Computed values

amorphous SiO$_2$ with 4.1×10¹⁴ OH/cm², reaction O-H* + Mo(C6H6)2 → O-Mo(C6H6)(C6H6·H)* at a full inhibitor layer of bis(dimethylamino)dimethylsilane (bound by SiMe2(NMe2)2 + H* → SiC4H12N* + C2H7N; 2.1 per nm²), less one molecule per cell,, surface cell area 1.45 nm², p = 10 Pa by transition-state theory on HSE06-D3(BJ)//r2SCAN+rVV10 (remark: not checked against measurements; a spectator ligand has slipped on or left its metal; one patch of a glass that a learned potential made; the reference layer relaxed to a lower form; the slab has a lower form; with estimated vibrations) → Arrhenius activation energy of the reaction from the adsorbed state (250 °C) 2.04 eV, log10 of the rate constant of the reaction from the adsorbed state in s⁻¹ (250 °C) -7.7, log10 of the reverse rate constant in s⁻¹ (250 °C) -1.2